With r²SCAN+rVV10, we obtain for a substitutional Cu impurity at the Ag site in γ-CuTi-type AgTi (1 in 16) a density of states within about 0.4 eV of the Fermi energy of 0.502 states/eV per atom.
With OFR2, we obtain for AuRhNb (I4mm, No. 107) a density of states within about 0.2 eV of the Fermi energy of 0.620 states/eV per atom and an average vF of 3.608 10⁵ m/s.